Q: What does HSE06 hybrid DFT give for tetragonal SrSc$_{2}$TiO$_{6}$ [No. 123]?
A: The computed lowest direct bandgap is 1.178 eV.

Q: What does HISS give for La2Zr2O7 [Fd-3m] (-2% biaxial strain in the (001) plane)?
A: The computed lowest direct bandgap is 6.381 eV.